First-principles data

compound	symmetry	case	functional	remark	result
La3Fe2O10	C2/m	(021) surface, ending in O over O, O and Fe and, on the other side, ending in O over O	r²SCAN	-	average surface energy 0.56 J m-2; mean tensile surface stress averaged over in-plane directions 0.3 N/m
Sb2(SO4)3	P21/c	C on O's site, site 4e at 0.16 0.56 0.4	DD-RSH-CAM	further charges may be stable	charge-state transition level (2-/2+) referenced to the VBM 3.60 eV; charge-state transition level (2-/2+) under the CBM 3.63 eV
scheelite-type yttrium orthovanadate(001) surface	I4$_{1}$/a	terminated by 2 O, with YV beneath	r²SCAN	-	calculated surface band gap 3.17 eV
ordered Hg$_{0.25}$Zn$_{0.75}$Te	Pmn2$_{1}$	substitutional vanadium on the zinc site, site at 0 0.83 0.5, multiplicity 2, Wyckoff letter a	r2SCAN+rVV10 with HSE06 band edges	further charges may be stable	emission bandwidth at 300 K for electron capture by a center of charge +1 0.26 eV
Ag$_{2}$InAlTe$_{4}$	I$\bar{4}$	substitutional fluorine on the tellurium site	r2SCAN+rVV10 with HSE06 band edges	further charges may be stable	ZPL position for hole capture by a center of charge 0 0.77 eV; lattice reorganization energy λ (h⁺ capture, initial q = 0) 0.48 eV; mean phonon energy E$_{ph}$ for capture of a hole by the 0 charge state 14 meV; Huang–Rhys factor (lower bound) for hole capture in the 0 charge state 34.7; classical barrier for nonradiative hole capture in charge state 0 0.04 eV
Y$_{3}$Au$_{3}$Sb$_{4}$(211) surface	I$\bar{4}$3d	Sb-terminated, with Y beneath and, on the other side, Au-terminated, with Sb beneath	r²SCAN	-	average surface energy 0.96 J m-2; mean tensile surface stress averaged over in-plane directions 1.3 N/m
ThBrCl3	Cmcm	-	r2SCAN+rVV10	-	1L electron affinity 4.33 eV; layer height h from lowest to highest nucleus 7.13 Å; repeat distance per layer in the bulk 6.91 Å; minimum interlayer atom–atom distance 3.69 Å
zinc-blende Si$_{0.5}$Ge$_{0.5}$	-	oxygen–antimony complex ($\mathrm{O_{i}}$–$\mathrm{Sb_{Si}}$), ordered arrangement of the alloy atoms	HSE	-	charge-state transition level (1-/1+) referenced to the VBM 1.02 eV; charge-state transition level (1-/1+) under the CBM 0.07 eV
calcium cyanamide	R$\bar{3}$m	substitutional phosphorus on the nitrogen site, optimal growth conditions for forming the defect	r2SCAN with HSE06 band edges	further charges may be stable	ΔE$_{f}$(q = +1) with the Fermi energy at the VBM 1.63 eV; ΔE$_{f}$(q = 0) with the Fermi energy at the VBM 2.52 eV
Pd$_{3}$(AsO$_{4}$)$_{2}$(11$\bar{1}$) surface	P$\bar{1}$	O-terminated, with O and As beneath, from the bulk band edges	HSE	-	electron affinity (EA) 4.63 eV
ZrTi$_{4}$N(001) surface	C2/c	terminated by a half-occupied layer of Zr, with Ti beneath	r²SCAN	-	mean tensile surface stress (τ$_{11}$ + τ$_{22}$)/2 1.6 N/m
ordered ZnSe$_{0.8}$S$_{0.2}$	R3m	substitutional thulium on the zinc site, under growth conditions most conducive to the defect, on the 3a site at (0, 0, 0)	r2SCAN with HSE06 band edges	-	formation energy with the Fermi level at midgap 0.76 eV